First-principles data

La₃NPBi (P2₁/m), (001)-oriented surface, 9.3 Å film | r2SCAN | surface formation energy: 0.6 J m-2
RhPt₂Sn₄ (R3̄m), (101̄1)-oriented surface, 3.6 Å film | r2SCAN | surface formation energy: 0.9 J m-2
HfNiAuAl (P3̄m1), (101̄0)-oriented surface, 11.0 Å film | HISS (remark: doubtful: it includes the strain energy of another functional's geometry) | surface formation energy: 2.4 J m-2
BaRhZn₂ (R3m), (112̄0)-oriented surface, 4.4 Å film | PBEsol | surface formation energy: 0.8 J m-2
ThPd₂Ge₂ (I4/mmm), (100)-oriented surface, 6.4 Å film | r2SCAN | surface formation energy: 1.6 J m-2
TiTa (P4/nmm), (100)-oriented surface, 11.4 Å film | SevenNet-l3i5 (machine-learned potential) | surface formation energy: 1.8 J m-2
NbAu₄ (I4/mmm), (101)-oriented surface, 5.7 Å film | r2SCAN | surface formation energy: 1.3 J m-2
RbNaSe (P4/nmm), (100)-oriented surface, 4.8 Å film | HSEsol (remark: doubtful: it includes the strain energy of another functional's geometry) | surface formation energy: 0.3 J m-2
Ag₂SnS₂Se (Cmc2₁), (100)-oriented surface, 6.1 Å film | vdW-DF3-opt1 (remark: doubtful: it includes the strain energy of another functional's geometry) | surface formation energy: 0.3 J m-2
MgNi (P6₃/mmc), (101̄0)-oriented surface, 12.9 Å film | LDA (remark: doubtful: it includes the strain energy of another functional's geometry) | surface formation energy: 1.6 J m-2
MoCoNi2 (I4/mmm), (100) surface, 5.2 Å film | r2SCAN (remark: doubtful: the cells may be in different spin or electronic states, so their differences needn't come from the stated change) | surface formation energy: 2.6 J m-2
Ti₇Sn₄ (R3̄m), (101̄1)-oriented surface, 9.5 Å film | HSE06 (remark: doubtful: it includes the strain energy of another functional's geometry) | surface formation energy: 1.8 J m-2
Hf4S (P2/c), (001) surface, 11.4 Å film | LDA (remark: doubtful: it includes the strain energy of another functional's geometry) | surface formation energy: 2.2 J m-2
MgLaYAg (P4mm), (110)-oriented surface, 10.6 Å film | MS-PBEl (remark: doubtful: it includes the strain energy of another functional's geometry) | surface formation energy: 0.9 J m-2
Y₅PdIn₄ (P4/mmm), (101)-oriented surface, 10.3 Å film | HSEsol (remark: doubtful: it includes the strain energy of another functional's geometry) | surface formation energy: 1.3 J m-2
ScIn₃S₆ (P2₁/m), (010)-oriented surface, 5.7 Å film | PBEsol | surface formation energy: 0.5 J m-2
RuH (Fm3̄m), (110)-oriented surface, 11.2 Å film | PBEsol | surface formation energy: 2.7 J m-2
MnNi₅ (Cmmm), (010)-oriented surface, 10.5 Å film | MEAM (force field) | surface formation energy: 1.9 J m-2
CsCl-type LaAg (Pm-3m), (110) surface, 8.0 Å film | MS0 (remark: doubtful: it includes the strain energy of another functional's geometry) | surface formation energy: 0.8 J m-2
GeSiC (Cm), (010)-oriented surface, 5.0 Å film | HSE06 (remark: doubtful: it includes the strain energy of another functional's geometry) | surface formation energy: 1.4 J m-2
CuSbS2 (C2/c), (001) surface, 5.3 Å film | HSE06 (remark: doubtful: it includes the strain energy of another functional's geometry) | surface formation energy: 0.1 J m-2
CdZn4Te5 (Cm), (010) surface, 6.5 Å film | r2SCAN+D4 | surface formation energy: 0.4 J m-2
Cd₂HgSe₂Te (Imm2), (100)-oriented surface, 11.0 Å film | optB86b-vdW (remark: doubtful: it includes the strain energy of another functional's geometry) | surface formation energy: 0.4 J m-2
InAsO4 (I41/amd), (110) surface, 9.7 Å film | PBEsol | surface formation energy: 0.7 J m-2